GGA-PBE gives 2H-Si$_{0.5}$Ge$_{0.5}$ (-1.6% (0001) biaxial strain) an E$_{strain}$ of 6.857 meV/atom and a mean in-plane stress (negative in compression) of -3.208 GPa.
MACE-MPA-0 (machine-learned potential) predicts that RuIrNiSi6 in Imm2 has a G$_{Hill}$ of 22.88 GPa and a VRH-averaged elastic modulus E of 65.64 GPa.
HSE06@PBE predicts that ordered In$_{0.4}$Ga$_{0.4}$Al$_{0.2}$N in I$\bar{4}$m2 has a calculated bandgap energy of 1.54 eV.
GFN1-xTB (tight binding) gives WSeS in P$\bar{6}$m2 an electron effective mass of 0.82 m0.
r²SCAN predicts that Zn5C2Te in P-62m has a min. optical phonon freq. at Γ (imag. as negative) of 40.56 cm⁻¹.
r²SCAN gives HfTiSiGe in Pm (remark: doubtful: it includes the strain energy of another functional's geometry) a formation energy per atom of -0.70 eV/atom.
GGA-PBE predicts that HfPbCSn in P3m1 (at the lattice parameters of GePbCSn) has a N(E) within ~0.2 eV of E$_{F}$ of 0.674 states/eV per atom.
PET-MAD-S 1.6 (machine-learned potential) gives ordered Zn$_{0.5}$Cd$_{0.5}$Ga$_{2}$Se$_{4}$ in C2 a B$_{0}$ of 39 GPa.